Within r²SCAN on r²SCAN+rVV10 geometries, an isolated slab with 2 metal-atom layers built from bulk P42/nmc Hf₀.₅Zr₀.₅O₂ in the (110) orientation (hkl for a, b, c = 3.6, 3.6, 5.2 Å, Hf and Zr on alternating planes, lateral lattice relaxed, per-area values on the as-cut area, no adsorbates) (remark: not checked against measurements; the film left that phase as it relaxed, and what it became depends on the search) is found to have a surface excess energy per unit area relative to the parent crystal, averaged over both sides of 0.732 J m⁻², a ΔE vs. bulk monoclinic (P21/c) of 713.0 meV per cation and an abs. face-to-face vacuum-level offset of 0.00 eV. Substitutional Zr on the Si site next to a K interstitial defect (Zr_{Si}–Kᵢ) in low quartz (silica) (charge 0, spin 1/2, about C1 symmetry, nucleus: K with 8 O at 2.43 to 3.04 Å, part of the defect, 3.22 Å from the atom with the most spin) was studied in DFT-HSE06 (remark: this charge is never the stable one; the isotropic part lacks core polarization), where its potassium-39 hyperfine principal value, smallest by magnitude equals 4.23 MHz, its ³⁹K hyperfine coupling, principal component of middle absolute value equals 4.31 MHz and its ³⁹K hyperfine coupling, principal component largest in absolute value equals 5.05 MHz. Within HSE06 on r²SCAN geometries, a Zn atom (bonded to 4 O at 1.96 to 2.07 Å) (the lower in coupling of 2 such) in In-Ga-Zn oxide (amorphous, 1:3:6 metal atomic ratio) (quenched, defect-free, sample ID 8) (remark: such values missed their lab check; a learned potential made the glass) is found to have a ⁶⁷Zn C_Q of -15.6 MHz. the CO/NiAl(110) adsorption system (Al/Ni-terminated, 12.8 Al/nm² preadsorbed) (simulation cell of 0.94 nm² in the surface plane) was studied in rev-vdW-DF2 (remark: the surface itself rearranges), where its q_ads (Bader) equals -2.90 e, its ΔWF on adsorption equals 0.39 eV and its highest-frequency harmonic mode of the adsorbate equals 942 1/cm. Within DD-r²SCAN, F on O's site next to F on O's site in wurtzite BeO (P63mc) (in its lowest form at each charge) (remark: the pair may not be bound; not checked against measurements) is found to have a relaxation volume ΔV_rel of the +2 charge state, Fermi energy at the valence band edge of 4.9 Å^3, a relaxation volume ΔV_rel of the +2 charge state, Fermi energy at the conduction band edge of 21.2 Å^3, a linear strain dependence of the formation energy under in-plane biaxial tension on (001), defect charge +2, Fermi level pinned at the valence band edge of -8 meV/%, a minimum ∂E_form/∂ε over orientations, uniaxial tension along [100] with lateral relaxation, charge state +2, Fermi level at E_v of -4 meV/% and a max. dE_f/dε over orientations (uniaxial stress ∥ [100], tensile ε > 0, q = +2, E_F = E_VBM) of 0 meV/%. A Si atom (bonded to 4 O at 1.57 to 1.78 Å; 1.9 Å from the defect's centre; 5.1 Å into the amorphous SiO2 from the interface) at an O vacancy (charge +2; 5.7 Å into the amorphous SiO2 from the interface) in a stack of amorphous SiO2 on amorphous InGaZnO4 (model 2) was studied in DFT-HSE06 (remark: one small model of the interface; atoms move off their sites), where its IAO partial charge on Si in the ground state equals 1.85 e. Within optB88-vdW on rev-vdW-DF2 geometries, an ordered monolayer of the phosphonic acid C11H23O3P (R-PO(OH)2 → RPO3H* + ½ H2, R = undec-10-enyl) on bare Ir(111) (4.49 molecules per nm², 2 per cell) (remark: this kind of calculation missed its lab check; such changes were mostly too negative; noisy by about 0.05 eV) is found to have a Φ_coated − Φ_uncoated of -2.32 eV. Within DFT-r2SCAN, a Zn atom (bonded to 4 O; 2.48 Å from the defect) at an O vacancy holding two H (charge +2; as one H on metal and a hydroxyl; the missing O was bonded to 2 In and 2 Zn; nearest metals In at 2.1 Å, In at 2.1 Å, Zn at 2.2 Å, Zn at 2.5 Å and Ga at 3.4 Å) in amorphous InGaZnO4 (cooled at 3 K/ps) (remark: such values missed their lab check; a learned potential made the glass) is found to have a ⁶⁷Zn C_Q of 13.1 MHz and an asymmetry η_Q of the quadrupole coupling tensor of 0.83. A surface Hf atom (bonded to 6 O, and to I of the adsorbate; 3.1 Å below the adsorbate-free surface's top heavy atom) beside intact adsorbed TiI4 on amorphous HfO2 with 6.7 OH per nm² (coverage 0.84 per nm²) was studied in r²SCAN ΔSCF on r²SCAN+rVV10 geometries (remark: its lab check passed, but had no case like this; one small patch, and a learned potential made the glass; its calibration, in a metal, may not carry over; less sure for a transition metal in a compound), where its BE(Hf 4f7/2) relative to E_vac of the surface prior to adsorption (single-line experimental calibration) equals 20.88 eV. polar o-phase ZrO₂ (Pca21, No. 29) with anion-site fractions of 3.12% N and 3.12% Cl (Zr₃₂O₆₀N₂Cl₂ cell at zero stress, coherent polarization reversal in which polar layers become spacers and vice versa) was studied in DFT-PBEsol (remark: not checked against measurements), where its switching barrier E_b equals 71.5 meV per formula unit, its ΔE(reversed − initial), same dopant site occupancy equals 68.8 meV per formula unit and its spontaneous polarisation along c, taken as half the switched charge equals 41.1 μC/cm². Within DFT (LDA), polar Pca2₁ ZrO₂ containing Sc on 12.5% of cation sites together with compensating O-site vacancies on 3.12% of O sites (coherent with the (001) plane of the polar phase at +2% biaxial strain, in its own most stable orientation, one SQS supercell (Zr₂₈Sc₄O₆₂)) (remark: not checked against measurements) is found to have a shortest pseudocubic lattice parameter of 4.961 Å, a pseudocubic lattice parameter b_pc, with a_pc ≤ b_pc ≤ c_pc of 5.125 Å and a length of the longest pseudocubic cell edge of 5.251 Å. Within PBEsol on r²SCAN geometries, Ta diffusing by the vacancy mechanism in osmium (#194) (substituting for Os, as a complex with a vacant Os site) (remark: the same calculation in r2SCAN missed its lab check on differences between solutes) is found to have an E_a for diffusion, equilibrium c_v of 6.56 eV and an activation energy of diffusion at a fixed vacancy concentration of 3.08 eV.